Calculated properties

* wurtzite ZnO (space group P63mc), interstitial Ni atom, in the lowest form on its migration path: GGA-PBEsol (remark: a rival form or path lies close; not checked against measurements) V_rel (q = +2, EF = VBM) 12.1 Å^3, V_rel (q = +2, EF = CBM) 15.3 Å^3
* zinc-blende InP (space group F-43m), Re on In's site, in its lowest form at each charge: r²SCAN relaxation volume of the defect with charge 0 -14.5 Å^3, biaxial strain coefficient of the formation energy, (001) plane, tensile strain positive, charge state q = 0 56 meV/%, dE_f/dε (uniaxial stress ∥ [110], tensile ε > 0, q = 0) 28 meV/%
* HfZrO4 (space group Pc), Al on Hf's site next to W on Hf's site, an ordered alloy, in its lowest form at each charge: DD-r2SCAN (remark: not checked against measurements) V_rel (q = +1, EF = VBM) -8.0 Å^3, V_rel (q = +1, EF = CBM) -5.9 Å^3, dE_f/dε_∥ ((001) biaxial strain, tension positive, charge state +1, EF = E_VBM) 111 meV/%, linear coefficient of E_f(ε) for uniaxial stress in the [100] direction, ε > 0 in tension, charge state +1, εF at the VBM -40 meV/%
* zincblende ZnS, interstitial Al atom, in the lowest form on its migration path: r²SCAN (remark: a rival form or path lies close; not checked against measurements) V_rel (q = +1, EF = VBM) 20.5 Å^3, V_rel (q = +1, EF = CBM) 29.8 Å^3
* m-HfO2, Hf-site Sc adjacent to Hf-site Mg, in its lowest form at each charge: DD-r2SCAN (remark: not checked against measurements) V_rel (q = -1, EF = VBM) 1.1 Å^3, V_rel (q = -1, EF = CBM) -0.1 Å^3, dE_f/dε_∥ ((001) biaxial strain, tension positive, charge state -1, EF = E_VBM) -6 meV/%, linear coefficient of E_f(ε) for uniaxial stress in the [100] direction, ε > 0 in tension, charge state -1, εF at the VBM -80 meV/%
* zincblende SiC, interstitial H atom adjacent to the Si vacancy, in its lowest form at each charge: HSE06 (remark: the spin is unsure; not checked against measurements) relaxation volume of the defect with charge 0 4.1 Å^3, biaxial strain coefficient of the defect formation energy ((001) plane, tensile positive), lowest value over all orientations, charge state 0 -92 meV/%, maximum dE_f/dε over defect orientations for biaxial tensile strain in the (001) plane, charge state 0 -71 meV/%, lowest slope of formation energy vs. tensile strain among defect orientations, uniaxial stress along [110], charge 0 -49 meV/%, highest slope of formation energy vs. tensile strain among defect orientations, uniaxial stress along [110], charge 0 -29 meV/%
* hafnon (HfSiO4), Hf-site Sc, in its lowest form at each charge: r²SCAN (remark: not checked against measurements) V_rel (q = -1, EF = VBM) 1.4 Å^3, V_rel (q = -1, EF = CBM) -2.6 Å^3, dE_f/dε_∥ ((001) biaxial strain, tension positive, charge state -1, EF = E_VBM) -14 meV/%, linear coefficient of E_f(ε) for uniaxial stress in the [100] direction, ε > 0 in tension, charge state -1, εF at the VBM -7 meV/%
* wurtzite AlN (space group P63mc), Al-site Y adjacent to Al-site B, in its lowest form at each charge: DD-r2SCAN (remark: not checked against measurements) V_rel (q = -1, EF = VBM) 8.8 Å^3, V_rel (q = -1, EF = CBM) 1.8 Å^3, dE_f/dε_∥ ((001) biaxial strain, tension positive, charge state -1, EF = E_VBM) -436 meV/%, minimum ∂E_form/∂ε over orientations, uniaxial tension along [100] with lateral relaxation, charge state -1, Fermi level at Ev -218 meV/%, upper limit over orientations of the formation energy vs. tensile strain slope, uniaxial stress along [100], charge -1, Fermi energy at the valence band edge -31 meV/%
* Si2N2O (space group Cmc21), B on Si's site next to a vacancy of O, in its lowest form at each charge: r²SCAN (remark: not checked against measurements) V_rel (q = -1, EF = VBM) -2.6 Å^3, V_rel (q = -1, EF = CBM) -13.3 Å^3, dE_f/dε_∥ ((001) biaxial strain, tension positive, charge state -1, EF = E_VBM) -9 meV/%, linear coefficient of E_f(ε) for uniaxial stress in the [100] direction, ε > 0 in tension, charge state -1, εF at the VBM -45 meV/%
* beta-Ga2O3 (space group C2/m), Fe on Ga's site next to interstitial H, in its lowest form at each charge: DD-r2SCAN (remark: not checked against measurements) V_rel (q = +1, EF = VBM) 4.5 Å^3, V_rel (q = +1, EF = CBM) 11.7 Å^3
* V (space group Im-3m), Cl hopping between interstitial positions, at the highest saddle for diffusion in three dimensions, Cl next to 8 V: r²SCAN (remark: run without spin, though r2SCAN would give the crystal moments; rough, from a coarse k-mesh) relaxation volume 17.9 Å^3
* c-BN, interstitial H atom adjacent to B-site Be, in its lowest form at each charge: r²SCAN (remark: the pair may not be bound; not checked against measurements) V_rel (q = -2, EF = VBM) 7.9 Å^3, V_rel (q = -2, EF = CBM) 6.9 Å^3, min. slope of formation energy vs. (001) biaxial tensile strain across orientational variants of the defect, q = -2, EF = VBM -312 meV/%, (dE_f/dε_∥)_max over orientations, (001) biaxial strain, tension positive, q = -2, EF = E_VBM -289 meV/%, minimum ∂E_form/∂ε over orientations, uniaxial tension along [110] with lateral relaxation, charge state -2, Fermi level at Ev -189 meV/%, upper limit over orientations of the formation energy vs. tensile strain slope, uniaxial stress along [110], charge -2, Fermi energy at the valence band edge -125 meV/%